Within hybrid DFT (HSE06), ordered Cd₀.₂₅Zn₀.₇₅SiAs₂ (#1) is found to have an enthalpy of formation of -0.24 eV per atom.
Cs₂CoFe₂O₆ (#8) was studied in hybrid DFT (HSE06), where its cell volume per atom equals 19.6 A^3/atom.
Au₂RuTe₃ (#162) was studied in r2SCAN+rVV10, where its enthalpy of formation equals 0.04 eV per atom.
CdFe₂S₄ (#164) was studied in hybrid DFT (HSE06), where its calculated E_g^dir equals 1.34 eV.
Ni₇Fe₂₂O₄₀ (#3) was studied in r2SCAN+U, where its net spin moment equals 0.35 μB/atom.
MnAuGe (F-43m) was studied in DFT (r2SCAN), where its compression modulus equals 95 GPa.
the ordered Cs₂Hg₀.₅Cd₀.₅As₀.₅P₀.₅ (0001) surface (#160) was studied in DFT (r2SCAN), where its γ_surf equals 0.18 J m⁻².
CuFeHf₂O₆ (#162) was studied in r2SCAN+U (remark: the magnetic order is undecided), where its net spin moment equals 0.50 μB/atom.